Calculated properties

When Ag2In2TeS3 (space group C2) is calculated with HSE06 with spin–orbit coupling, the intrinsic S(900 K) along the σ$_{max}$ axis is -600 μV K⁻¹, the Seebeck coeff. (intrinsic, 2nd most conductive direction, 900 K) is -607 μV K⁻¹ and the S (undoped, third-best conducting axis, 900 K) is -583 μV K⁻¹. We ran HSE06 with spin–orbit coupling on Ba$_3$Mg$_2$Sb$_4$ (space group C2/m) and found that its S (undoped, third-best conducting axis, 300 K) is 74 μV K⁻¹, its S (undoped, third-best conducting axis, 600 K) is 111 μV K⁻¹ and its S (undoped, third-best conducting axis, 900 K) is 156 μV K⁻¹.